V2CO2 (space group I-4m2), sheet, 1 layer
functional: PBE+D3(BJ)
E_f: -1.17 eV per atom

CuO2Sn (space group P4mm), two-dimensional crystal, 3L
functional: LDA
remark: doubtful
workfunction: 5.26 eV

ThCr2Si2-type As2BaRu2, neutral vacant ruthenium site, relative to the pure elements, supercell of 25 atoms
functional: r2SCAN
remark: doubtful: it includes the strain energy of another functional's geometry
defect formation enthalpy ΔHf: 1.17 eV

Li4AuCuSb2 (space group R3m), (11-20) surface, 11.3 Å film
functional: HSE06+D3(BJ)
electron affinity: 3.21 eV